{"formula": "MnRh", "sg": "Pmma", "xc": "DFT-PBEsol", "remark": "not the ground state; doubtful", "density ρ [g cm⁻³]": 10.98, "nearest-neighbor distance averaged over all atoms [Å]": 2.491, "a-axis lattice constant [Å]": 4.078, "lattice parameter b [Å]": 2.593, "c-axis lattice parameter [Å]": 4.515, "average distance from the Mn site to its 12 nearest neighbors [Å]": 2.556}
{"formula": "Al1 Cs2 F6 Na1", "sg": "Fm-3m, no. 225", "xc": "DFT-r2SCAN", "density ρ [g cm⁻³]": 4.511, "nearest-neighbor distance averaged over all atoms [Å]": 2.142, "a-axis lattice constant [Å]": 8.585, "average distance from the Cs site to its 12 nearest neighbors [Å]": 3.051, "experiment": "a = 8.628 Å (cubic elpasolite, high-pressure form)"}